Calculated properties

Q: What does DFT-HSE06 give for Si on the B site adjacent to a vacancy on the N sublattice in BN (boron nitride) [F4̄3m, cubic] (charge -1, spin 1/2, about C1 symmetry, nucleus: B with 3 N at 1.54 to 1.56 Å and 1 Si at 2.14 Å, with the most spin) (remark: in a test radical the isotropic part was over 25% off the all-electron value)?
A: The isotropic ¹¹B hyperfine coupling a is 187 MHz and the axial ¹¹B hyperfine coupling b (A∥ = a + 2b) is 28.7 MHz.